| crystal | space group | system | theory | remark | result |
|---|---|---|---|---|---|
| Au2SrGeS2Se2 | C2 | - | DFT-r2SCAN | - | mean atomic volume 26.1 A^3/atom |
| Ca4SnGeTe6 | C2/m | - | DFT (LDA) | doubtful: it includes the strain energy of another functional's geometry | formation energy per atom -1.13 eV/atom |
| calcium metatantalate | P4/mmm | in the unit cell of SrTa2O6 | DFT-HSE06 | - | C33 428.6 GPa; C44 65.74 GPa; Hill-averaged Poisson ratio 0.286; isotropic aggregate V_P 7.133 km/s; speed of sound (shear waves, polycrystal) 3.905 km/s; θ_D from the mean sound velocity 542.4 K |
| α-strontium metasilicate | - | (010) biaxial strain, ε = -1% | DFT-r2SCAN | doubtful | direction-averaged hole mass m_h (harmonic mean) 4.535 m_0 |
| PtCrHf2 | P4/mmm | - | DFT-PBEsol | - | formation energy per atom -0.50 eV/atom |
| ordered Hf0.5Zr0.5SSe | C2/m | - | PBEsol+SOC | - | calculated band gap E_g 0.25 eV |
| MoCaBa2O6 | C2/m | - | DFT-r2SCAN | - | formation energy per atom -2.99 eV/atom |
| Cu2HPS4 | P1 | - | DFT (LDA) | doubtful | direction-averaged hole mass m_h (harmonic mean) 0.541 m_0 |